First-principles data

Calculations on TlHoS₂ (R-3m, #166) with HSE06 with spin-orbit coupling where it matters, at 300 K (remark: without spin-orbit coupling) yield a m*_DOS,h (HSE06) of 0.38 m0.

Calculations on Cu₂BeGeTe₄ (I-4, #82) with HSE06 with spin-orbit coupling where it matters, at 300 K yield a m*_DOS,h (HSE06) of 0.43 m0.

Calculations on Cu₂CdSiSe₂S₂ (C2, #5) with HSE06 with spin-orbit coupling where it matters, at 300 K yield a m*_DOS,h (HSE06) of 0.90 m0.

With HSE06 with spin-orbit coupling where it matters, at 300 K, we obtain for Ag2GeSe2S (Cmc21) a m*_DOS,h (HSE06) of 1.27 m0.

Calculations on RuGa₂ (Fddd, #70) with HSE06 with spin-orbit coupling where it matters, at 300 K yield a m*_DOS,h (HSE06) of 0.20 m0.

With HSE06 with spin-orbit coupling where it matters, at 300 K, we obtain for Ag2ZnSnS4 (I-42m) a m*_DOS,h (HSE06) of 1.43 m0.

With HSE06 with spin-orbit coupling where it matters, at 300 K, we obtain for Ag₂Al₂Se₃S (C2, #5) a m*_DOS,h (HSE06) of 1.60 m0.

With HSE06 with spin-orbit coupling where it matters, at 300 K, we obtain for AgZnInTe₃ (Cm, #8) a m*_DOS,h (HSE06) of 0.40 m0.

Calculations on Pt4SeS3 (P-4m2) with HSE06 with spin-orbit coupling where it matters, at 300 K yield a m*_DOS,h (HSE06) of 0.90 m0.

With HSE06 with spin-orbit coupling where it matters, at 300 K, we obtain for CuBS₂ (I-42d, #122) a m*_DOS,h (HSE06) of 0.78 m0.

With HSE06 with spin-orbit coupling where it matters, at 300 K, we obtain for CuAu-ordered Ga₀.₅Al₀.₅As (P-4m2, #115) a m*_DOS,h (HSE06) of 0.60 m0.

With HSE06 with spin-orbit coupling where it matters, at 300 K, we obtain for CdAlAsSe (R3m) a m*_DOS,h (HSE06) of 0.46 m0.